| Compound | Symmetry | System | Method | Remark | Result |
|---|---|---|---|---|---|
| GaCl3 adsorbed on the clean NiAl(110) surface | - | coverage 1.08 per nm², reacted: split into GaCl2 (on Al and Ni) and Cl (on Al and Ni), 1 Ga-Cl bond opened | r2SCAN+rVV10 | this method missed its lab check; counts from the monomer, though the vapour can be largely dimers; other products may be lower | reactive adsorption energy from the gas (negative if exothermic) -2.20 eV |
| baddeleyite (ZrO2) | - | Ti_{Zr}, lowest formation energy configuration for each q | HSE06 hybrid DFT | the supercell may bias an open shell's anisotropy; not checked against measurements | change in formation energy at a hydrostatic volume change of -1.5% (charge -1, Fermi level at the valence band top) -32 meV; change in formation energy at a hydrostatic volume change of +1.5% (charge -1, Fermi level at the valence band top) 50 meV; change in formation energy at -2% biaxial strain in the (001) plane (charge -1, Fermi level at the valence band top) 0 meV; change in formation energy at +2% biaxial strain in the (001) plane (charge -1, Fermi level at the valence band top) 15 meV; change in formation energy at -1% strain under uniaxial stress along [100] (charge -1, Fermi level at the valence band top) 20 meV; change in formation energy at +1% strain under uniaxial stress along [100] (charge -1, Fermi level at the valence band top) -25 meV |
| amorphous Ga2O3 | - | O atom (bonded to 3 Ga at 1.86 to 1.95 Å) (the 3rd highest in coupling of 3 such), defect-free, quenched sample 1 | r2SCAN with semicore states | such values missed their lab check; a learned potential made the glass | quadrupole coupling C_Q of ¹⁷O 4.99 MHz |
| a-Si3N4 with 4.3 NH2/nm² and 4.3 NH/nm² | - | reaction N-H* + SiMe2(NMe2)2 → N-SiMe2(NMe2)* + HNMe2 (SiMe2(NMe2)2 = bis(dimethylamino)dimethylsilane), 1.16 nm² supercell, gas pressure 10 Pa | transition-state theory on ωB97M-V//r2SCAN+rVV10 | r2SCAN+rVV10 missed its lab check on sticking probabilities; its edge-sharing tetrahedra may be unusually reactive; one patch of a glass that a learned potential made; the slab has a lower form | log10 of the net rate per site in s⁻¹, ignoring competing reactions (150 °C) -11.3; log10 of the net rate per site in s⁻¹, ignoring competing reactions (250 °C) -9.7; log10 of the net rate per site in s⁻¹, ignoring competing reactions (350 °C) -8.6; log10 of the net rate per site in s⁻¹, ignoring competing reactions (450 °C) -7.7 |
| gas-phase dissociative ionization e⁻ + HfCpCl2 → HfCl2 + Cp⁺ + 2 e⁻ | - | - | B2GP-PLYP-D3(BJ)//ωB97X-D3(BJ) | not checked against measurements; spin-contaminated | thermochemical threshold energy at 0 K 12.99 eV |
| amorphous InGaZnO4 (cooled at 270 K/ps) | - | O atom (bonded to 2 In and 1 Ga; 2.53 Å from the defect) at an O vacancy holding two H (charge +2; as one H on metal and a hydroxyl; the missing O was bonded to 2 In, 1 Ga and 1 Zn; nearest metals Ga at 1.7 Å, Zn at 2.2 Å, In at 2.3 Å, In at 2.3 Å and In at 3.7 Å) | LAK on r2SCAN geometries | such values missed their lab check; a learned potential made the glass | quadrupole coupling C_Q of ¹⁷O 6.14 MHz |
| pristine Cu(111) | - | Cl atom (bonded to 3 Cu of the surface) of reacted SiCl2 (split into ClSi (on Cu) and Cl (on Cu)), areal coverage of 1.14 per square nanometer | r2SCAN on r2SCAN+rVV10 geometries | other products may be lower | Bader charge of Cl (ground state) -0.54 e; Bader charge of Cl (with the core hole, counting its charge) -0.03 e; adsorbate's gain of Bader electrons with the core hole (which overstates the charge transfer) 0.55 |
| gaseous ZrCl3(OPh) | - | - | PBE0-D3(BJ) | - | Zr-Cl distance (centre to ligand) 2.337 Å; Zr-O distance (centre to ligand) 1.881 Å; intrinsic atomic orbital charge on the central Zr 1.37 e; Bader charge on the central Zr 2.45 e |
| Si–Sn oxidation by H2O2(aq) in SiGeSn modeled as the SiH2(OH)-SnH3 cluster | - | extra explicit H2O: 3, etchant: 1 mol/L, reaction type: multistep oxidation | r2SCAN-D4/SMD//B3LYP-D4 | this method missed its lab check; the change with temperature is unreliable; a lower path may exist | log10 of the Eyring rate per bond in s⁻¹ (80 °C, 1 mol/L of etchant) 4.0 |
| 2H-MoS2 | P63/mmc | N on S's site | r2SCAN+rVV10 | - | unpaired electrons (charge 0) 1; unpaired electrons (charge -1) 0.0; local moment on the N atom (charge 0, in its PAW sphere) 0.15 μB |
| Zr in place of Hf at the 180° domain wall on (100) in polar orthorhombic (Pca21) Hf0.5Zr0.5O2 | - | with the tetragonal pattern kept and the polar layers in register, cations ordered in planes that alternate along c, charge 0, defect at (0, 0, 0) of the non-polar parent's cell, one defect per 51 Å² of wall, wall moving with oxygen staying in its cation tetrahedron | r2SCAN+rVV10 | not checked against measurements; depends on the cell's width | barrier for the same area of wall without the defect 0.281 eV |
| reaction Mo((CH3)3CN)(N(CH3)2)2* → Mo((CH3)3CN)(N(CH3)2)* + N(CH3)2* on Si-terminated Mo3Si(110) | - | - | RPBE//rev-vdW-DF2 | this method puts whole depositions too far uphill | reaction energy (each species adsorbed separately) -0.52 eV |
| cyclo[C(C)CCHCHCH] adsorbed on Rh(111) | - | - | optB88-vdW//rev-vdW-DF2 | the same calculation in rev-vdW-DF2 missed its lab check | formation energy (against CH4(g) and H2(g)) 6.86 eV |
| EtSH adsorbed on a free monolayer of WSe2 | - | coverage 0.66 per nm², intact | rev-vdW-DF2//r2SCAN+rVV10 | not checked against measurements | adsorption energy (negative if bound) -0.31 eV |
| the reaction CH3CHCH2* → CH2CHCH2* + H* on Si-terminated NiSi2(111) | - | - | optB88-vdW//rev-vdW-DF2 | not checked against measurements | reaction energy (each species adsorbed separately) 0.13 eV |
| gaseous Ta(OH)2 | - | name: dihydroxotantalum | B2GP-PLYP-D3(BJ)//ωB97X-D3(BJ) | not checked against measurements; a ground state's spin is unsure; spin-contaminated | vertical ionization energy 7.09 eV; adiabatic ionization energy 6.93 eV; vertical electron affinity 0.24 eV; adiabatic electron affinity 0.38 eV |
| dissociative electron attachment to gas-phase InH2(OH2) yielding H⁻ and InH(OH2) | - | - | B2GP-PLYP-D3(BJ)//ωB97X-D3(BJ) | not checked against measurements | thermochemical threshold energy at 0 K 0.87 eV |
| symmetrical tilt grain boundary (11-29)[1-100] in hcp ruthenium | - | - | DFT (PBEsol) | not checked against measurements | work of separation 4.77 J/m² |
| amorphous In-Ga-Zn-O (In:Ga:Zn = 1:3:6) | - | Zn atom (bonded to 4 O at 1.94 to 1.99 Å), melt-quench model no. 1, without defects | r2SCAN meta-GGA | such values missed their lab check; a learned potential made the glass; the sign means little, as η is near 1 | quadrupole coupling C_Q of ⁶⁷Zn -14.4 MHz; field-gradient asymmetry η 0.97 |
| MnP-type IrSi | - | - | DFT (PBEsol) | not checked against measurements; the lattice has imaginary phonons at 295 K in one or more functionals | Fermi surface area summed over both spins 18.0 Å⁻²; mean Fermi velocity 4.66 ×10⁵ m/s; density of states at the Fermi level 0.346 states/(eV atom) |
| amorphous-state HfF4 | - | reaction Hf* + 4 F* + 2 HNMe2(g) → Hf vacancy + HfF2(NMe2)2(g) + 2 HF(g) at a top Hf atom (originally bonded to 6 F), 1.39 nm² supercell | HSE06-D3(BJ)//r2SCAN+rVV10 | r2SCAN+rVV10 missed its lab check on which materials etch; one site of one small amorphous model | overall reaction energy per atom removed 4.86 eV |
| aqueous-phase complexation reaction TeF(OH)3(H2O) + HF ⇌ TeF2(OH)2 + 2 H2O | - | - | PBE0-D3(BJ)/SMD//B3LYP-D4 with no outer waters | not checked against measurements, and ωB97M-V/SMD's mean absolute error on binding constants is 8.1 log units | log10 of the equilibrium constant at 25 °C 7.8 |
| reaction Mo((CH3)3CN)2(CH3NCH2)(N(CH3)2)* → Mo((CH3)3CN)2(N(CH3)2)* + CH3NCH2* on Mo(110) | - | - | rev-vdW-DF2 | the barrier may be too low, as DFT didn't follow the whole path | Mo-N distance in the transition state (breaking bond) 2.76 Å; magnitude of the transition state's imaginary frequency (rigid slab) 134 cm-1; net Bader charge on the adsorbate in the transition state -1.95 e; zero-point correction to the forward barrier 0.01 eV |
| Al2O3 (aluminum oxide) | - | knocked-on aluminum atom, corundum phase, site bonded to 6 oxygen atoms, 190-atom box at 0 K, knock-on in the [1 -0.12 -0.88 -0.05] direction, 38° from head-on with a bonded neighbor, initial line of flight missing the aluminum atom 2.7 Å ahead by 0.8 Å | r2SCAN molecular dynamics | not checked against measurements | energy stored in the relaxed damage (after a recoil of 81 eV) 11.68 eV; energy stored in the relaxed damage (after a recoil of 88.7 eV) 11.49 eV |
| Mg2Ir5ZnB2 | P4/mbm | r2SCAN structure | LAK | - | mean Fermi velocity 7.46 ×10⁵ m/s |
| amorphous SiO2 with 4.1 Si-CH3 per nm² | - | recoil ejection of O from the surface, 1.45 nm² slab at 0 K, O launched along the outward normal from 1.86 Å below the top atom, 2 bonds to substrate Si | r2SCAN meta-GGA | a learned potential made the glass | mean length of its O-Si bonds to the surface (before the kick) 1.63 Å; Bader charge of the kicked O (before the kick) -1.61 e; mean Bader charge of the Si bonded to it (before the kick) 3.16 e |
| polar orthorhombic (Pca21) ZrO2 with Gd on 3.12% of the cation sites and F on 1.56% of the anion sites | - | stress-free, one quasi-random Zr31GdO63F cell, uniform polarization reversal with oxygen crossing the cation planes, through Pbcm | r2SCAN meta-GGA | the same calculation in r2SCAN+rVV10 missed its lab check; real films switch at far lower fields | intrinsic coercive field from the path's steepest slope (forward) 14.3 MV/cm; intrinsic coercive field from the path's steepest slope (backward) 14.3 MV/cm |
| Lu-doped wurtzite GaN with Lu on 16.7% of cation sites | - | (0001) layer biaxially strained by -3%, one Ga40Lu8N48 quasirandom cell, no configurational averaging | DFT (PBEsol) | not checked against measurements | static permittivity perpendicular to c (at fixed strain) 10.10; static permittivity along c (at fixed strain) 11.53 |
| O-covered TiN(111) (1 ML O in the sites the next N layer would occupy), 1/3 of the O carrying H | - | isopropoxodimethylaluminium adsorbed, surface cell area 0.93 nm² | r2SCAN+rVV10 | - | shortest distance from the molecule's C to the surface's H 2.16 Å; net Bader charge of the adsorbed molecule 0.04 e |
| an isolated pair of neutral N and Ni atoms | - | lowest electronic state found, relative to the separate atoms | scalar-relativistic ωB97M-V | not checked against measurements | interaction energy (0.4 Å apart) 788.4 eV; interaction energy (0.45 Å apart) 557.6 eV; interaction energy (0.5 Å apart) 391.0 eV; interaction energy (0.6 Å apart) 198.3 eV; interaction energy (0.7 Å apart) 105.9 eV; interaction energy (0.8 Å apart) 59.09 eV |
| gas-phase dissociative ionization e⁻ + GeHMe2Cl → GeHMe2⁺ + Cl + 2 e⁻ | - | - | r2SCAN-D4//ωB97X-D3(BJ) | not checked against measurements | thermochemical threshold energy at 0 K 11.17 eV |
| freestanding Hf0.5Zr0.5O2 membrane with (010) faces and 6 cation layers, derived from the polar oIII polymorph (Pca2_1) | - | P ∥ c, alternating Hf/Zr planes, 4 H2O(ads)/27 Å² on each face | HSE06 on r2SCAN+rVV10 geometries | not checked against measurements; some molecules are loosely bound and turn easily; sensitive to the arrangement of H | magnitude of the difference between its faces' vacuum levels 0.01 eV; change in ionisation energy from the bare film (from the bulk band edge, mean of both faces) 0.14 eV |